monoclinic Cd3NCl2I (Pm, no. 6) by vdW-DF3-opt2 => ΔHf -0.55 eV atom⁻¹
orthorhombic RbK2H3 (Immm, no. 71) by PET-MAD-S 1.6 (machine-learned potential) => ΔHf -0.21 eV atom⁻¹
CdCo3Ge2 (P6/mmm) by LDA => ΔHf -0.17 eV atom⁻¹
trigonal TlGeSbBr6 (P312, no. 149) by r2SCAN => ΔHf -0.82 eV atom⁻¹
tetragonal AgInSiTe4 (I-4, no. 82) by mBEEF => ΔHf -0.26 eV atom⁻¹
double perovskite Ba2InSbO6 by OFR2 => ΔHf -2.28 eV atom⁻¹
hexagonal ordered In0.25Al0.75Se (P6_3mc, no. 186) by HSE06+D3(BJ) => ΔHf -0.72 eV atom⁻¹
tetragonal beryllium dicarbide (P4_2/mnm, no. 136) by r2SCAN+rVV10 => ΔHf 0.73 eV atom⁻¹
tetragonal NaIn3Sb2Te2 (P-4m2, no. 115) by r2SCAN+SOC => ΔHf -0.48 eV atom⁻¹
Y4AsP2Se (P2/m) by rVV10 => ΔHf -1.71 eV atom⁻¹
PbCd4TeSe4 (Cm) by PBEsol => ΔHf -0.46 eV atom⁻¹
orthorhombic TiNbRu3Al (Amm2, no. 38) by HSE06 => ΔHf -0.90 eV atom⁻¹
rhombohedral LuSbO3 (R3m, no. 160) by MACE-MPA-0 (machine-learned potential) => ΔHf -2.65 eV atom⁻¹
monoclinic Zr2TiS3H3I3 (Cm, no. 8) by RPA@r2SCAN => ΔHf -1.11 eV atom⁻¹
orthorhombic Hf2W2N3 (Imm2, no. 44) by PBEsol => ΔHf -0.93 eV atom⁻¹
monoclinic AlInGaBAs4 (Pm, no. 6) by PET-OMAD-S (machine-learned potential) => ΔHf -0.10 eV atom⁻¹